Computed values

## CH3CCH2/Mo(110)
rev-vdW-DF2 results
remark: this method missed its lab check; some starts fell apart, so it may be short-lived
formation energy referenced to gas-phase CH4 and H2: 1.28 eV

## Rh(cyclo[CH2CH2CHCHCH2CHCHCH])Cp adsorbed on Rh(111)
r2SCAN+rVV10//rev-vdW-DF2 results
remark: the same calculation in rev-vdW-DF2 missed its lab check; a bond is so stretched that an adsorbate may be little more than its pieces; the slab's lower magnetic state isn't used
formation energy referenced to solid Rh and gas-phase CH4 and H2: 12.50 eV

## Mo(HBr)(NH)/β-Mo2N(001) (mixed Mo/N termination)
rev-vdW-DF2 results
remark: this method missed its lab check
ΔE_form (ref. Mo(s), HBr(g), NH3(g), H2(g)): 0.35 eV

## Cl_O defect in amorphous InGaZnO4, O site with d(O–Ga) = 1.83 Å and d(O–Zn) = 1.93, 1.96 Å in the defect-free cell, ε_F at CBM, μ = ½E(Cl2) and ½E(O2)
r2SCAN results
remark: a learned potential made the glass; not checked against measurements; one site in one model
energy required to form the defect in charge state +1: 0.69 eV

## Ru(CH3NC(CH2)NCH3)(Me-amd) adsorbed on Ru(10-11), Me-amd: N,N'-dimethylacetamidinate
optB88-vdW//rev-vdW-DF2 results
remark: the same calculation in rev-vdW-DF2 missed its lab check
ΔE_form (ref. Ru(s), CH4(g), NH3(g), H2(g)): 5.27 eV

## Ir(cyclo[CH2CHCHCHCHCH])(EtCp) adsorbed on Ir(111)
optB88-vdW//rev-vdW-DF2 results
remark: the same calculation in rev-vdW-DF2 missed its lab check
formation energy referenced to solid Ir and gas-phase CH4 and H2: 10.76 eV

## Ir(PF3)4 adsorbate on IrSi(011) with Si termination, indexed with axes b < a < c
r2SCAN+rVV10//rev-vdW-DF2 results
remark: the same calculation in rev-vdW-DF2 missed its lab check; some starts fell apart, so it may be short-lived
ΔE_form (ref. Ir(s), HF(g), PH3(g), H2(g)): -10.08 eV

## CH3CHCHC on the Al/Sc-terminated (111) surface of Al3Sc
RPBE//rev-vdW-DF2 results
remark: the same calculation in rev-vdW-DF2 missed its lab check
formation energy referenced to gas-phase CH4 and H2: 5.06 eV

## adsorbed TaI2 on Al-terminated Al3Ta(110)
optB88-vdW//rev-vdW-DF2 results
remark: the same calculation in rev-vdW-DF2 missed its lab check
formation energy referenced to solid Ta and gas-phase HI and H2: -2.68 eV

## oxygen interstitial (O_i) in a-In-Ga-Zn-O with In:Ga:Zn = 1:3:2, E_F = E_c, μ = ½E(O2), O_a–O_b peroxo species when q = 0, r(O_a–Ga) = 1.87 Å, r(O_a–Zn) = 2.06, 2.44 Å, r(O_b–Zn) = 1.94, 1.99 Å
DD-PBE0 results
remark: a learned potential made the glass; not checked against measurements, and a related check on crystals missed; one site in one model
energy required to form the defect in charge state 0: 1.07 eV
energy required to form the defect in charge state -2: -2.05 eV

## substitutional nitrogen impurity (N_O) in an amorphous oxide of In and Ga in the atomic ratio 1:2, at an O site originally bonded to Ga at 1.85 Å, In at 2.12 Å, In at 2.19 Å, Ga at 2.21 Å, Fermi level at the conduction band minimum, against ½N2 and ½O2
HSE06 results
remark: a learned potential made the glass; not checked against measurements, and a related check on crystals missed; one site in one model
energy required to form the defect in charge state +1: 5.70 eV
energy required to form the defect in charge state -1: 2.84 eV

## interstitial O in amorphous In-Zn oxide (In:Zn = 1:2), at a site where it rests at charge 0 as a peroxide ion, with O bonded to Zn at 1.94 Å, In at 2.29 Å, In at 2.55 Å, and O bonded to Zn at 1.99 Å, In at 2.18 Å, Fermi level at the conduction band minimum, against ½O2
HSE06 (relaxed in HSE06) results
remark: a learned potential made the glass; not checked against measurements, and a related check on crystals missed; one site in one model
energy required to form the defect in charge state 0: 0.95 eV
energy required to form the defect in charge state -2: -1.36 eV

## Ti(NH2)I4 on the N/Ti-terminated (100) surface of TiN
RPBE//rev-vdW-DF2 results
remark: the same calculation in rev-vdW-DF2 missed its lab check
ΔE_form (ref. Ti(s), HI(g), NH3(g), H2(g)): -6.13 eV

## PF(ads) on the mixed Ni–Si termination of NiSi(010) (unit cell edges b < a < c)
RPBE//rev-vdW-DF2 results
remark: the same calculation in rev-vdW-DF2 missed its lab check
formation energy referenced to gas-phase HF, PH3 and H2: -1.12 eV

## CH3CH(CH3)O* on Si-terminated C54-TiSi2(111)
r2SCAN+rVV10//rev-vdW-DF2 results
remark: the same calculation in rev-vdW-DF2 missed its lab check
formation energy referenced to gas-phase CH4, H2O and H2: 1.17 eV

## V_O near the interfaces of a HfO2/SiO2 bilayer on Si(001), 2.1 Å into the amorphous SiO2 from interface 2, the first interface of SiO2 with HfO2, at a site bonded to 2 Si, Fermi level at the VBM of Si, against O2 molecules
HISS results
remark: one site in one model; not checked against measurements
formation energy of the 0 charge state: 5.53 eV

## CH3N(CH2)CH2/Pt(111)
RPBE//rev-vdW-DF2 results
remark: the same calculation in rev-vdW-DF2 missed its lab check
formation energy referenced to gas-phase CH4, NH3 and H2: 3.63 eV

## F on O's site in amorphous In-Ga oxide (In:Ga = 1:1), at an O site originally bonded to Ga at 1.84 Å, In at 2.02 Å, In at 2.21 Å, Fermi level at the conduction band minimum, against ½F2 and ½O2
r2SCAN results
remark: a learned potential made the glass; not checked against measurements; one site in one model; in a larger cell the conduction band may take its electrons
energy required to form the defect in charge state -1: 0.49 eV

## O_i in a-In-Zn-O (In:Zn = 5:1), at a site where it rests at charge 0 as a peroxide ion, with O bonded to Zn at 1.98 Å, Zn at 2.05 Å, In at 2.22 Å, and O bonded to Zn at 2.01 Å, In at 2.42 Å, In at 2.44 Å, Fermi level at the conduction band minimum, against ½O2
DD-PBE0 results
remark: a learned potential made the glass; not checked against measurements, and a related check on crystals missed; one site in one model
energy required to form the defect in charge state 0: 0.63 eV

## AlI4/θ-CuAl2(001) (Al-terminated)
rev-vdW-DF2 results
remark: this method missed its lab check; an adsorbate has partly split; some starts fell apart, so it may be short-lived
formation energy referenced to solid Al and gas-phase HI and H2: -6.58 eV

## SiCl_ad on the Si termination of tetragonal MoSi2(112) already bearing O adatoms at an areal density of 12.1 nm⁻², supercell area of 1.24 nm²
optB88-vdW//rev-vdW-DF2 results
remark: the same calculation in rev-vdW-DF2 missed its lab check on clean surfaces; the surface itself rearranges; the layer rearranges into a lower form than its reference; may include a further rebuilding of the surface
formation energy referenced to gas-phase SiH4, HCl and H2: -0.43 eV
adsorption energy relative to that on the clean surface (positive = destabilized): 0.55 eV

## CH3CH2CHC on the Co/Si-terminated (100) surface of CoSi
optB88-vdW//rev-vdW-DF2 results
remark: the same calculation in rev-vdW-DF2 missed its lab check
formation energy referenced to gas-phase CH4 and H2: 3.36 eV

## amorphous Ta50C25N25 with an Ta vacancy, averaged over sites
PBEsol on r2SCAN geometries results
remark: not checked against measurements; a learned potential made the glass; sites were chosen for an easy hop of the host's atom
Ta vacancy formation energy, bulk tantalum reference: 3.18 eV

## CFO adsorbed on Co(0001)
rev-vdW-DF2 results
remark: this method missed its lab check
energy of formation from H2O(g), CH4(g), HF(g) and H2(g): 1.78 eV

## N on O's site in amorphous In-Ga-Zn oxide (In:Ga:Zn = 1:1:2), at an O site originally bonded to Ga at 1.92 Å, Zn at 1.94 Å, Zn at 2.03 Å, In at 2.20 Å, Fermi level at the conduction band minimum, against ½N2 and ½O2
DD-PBE0 results
remark: a learned potential made the glass; not checked against measurements, and a related check on crystals missed; a single hole may be bound too weakly; one site in one model
energy required to form the defect in charge state 0: 4.99 eV

## adsorbed Ti(C6H6) on Al-terminated Al3Ti(110)
rev-vdW-DF2 results
remark: this method missed its lab check
formation energy referenced to solid Ti and gas-phase CH4 and H2: 4.78 eV

## SiCl/Ni(111)
optB88-vdW//rev-vdW-DF2 results
remark: the same calculation in rev-vdW-DF2 missed its lab check
formation energy referenced to gas-phase SiH4, HCl and H2: -2.19 eV

## near-interfacial V_O in an amorphous SiO2/InGaZnO4 bilayer, both layers amorphous, 1.2 Å from interface 2 on the amorphous InGaZnO4 side, bonded to 3 In atoms, E_F at the valence-band top of amorphous InGaZnO4, relative to molecular O2
r2SCAN results
remark: one site in one model; an unsure charge correction; not checked against measurements
formation energy of the -1 charge state: 6.05 eV

## adsorbed SiCH2CHCH2 on Si-terminated CoSi2(111)
r2SCAN+rVV10//rev-vdW-DF2 results
remark: the same calculation in rev-vdW-DF2 missed its lab check
formation energy referenced to gas-phase CH4, SiH4 and H2: 2.07 eV

## F_O defect in a-In-Ga-Zn-O with a cation ratio of In:Ga:Zn = 1:1:4, E_F = E_C, relative to ½F2 and ½O2, O site bonded in the pristine host to Zn at 1.91, 1.95 and 1.96 Å and In at 2.18 Å
r2SCAN results
remark: a learned potential made the glass; not checked against measurements; one site in one model
energy required to form the defect in charge state +1: -1.22 eV

## adsorbed CH2C(C)CH on Al-terminated RuAl(100)
optB88-vdW//rev-vdW-DF2 results
remark: the same calculation in rev-vdW-DF2 missed its lab check
formation energy referenced to gas-phase CH4 and H2: 5.73 eV

## Si-terminated TiSi(210) slab (bulk axes b < c < a) with adsorbed cyclic CH(Si)CHCHCHCH
optB88-vdW//rev-vdW-DF2 results
remark: the same calculation in rev-vdW-DF2 missed its lab check
formation energy referenced to gas-phase SiH4, CH4 and H2: 5.37 eV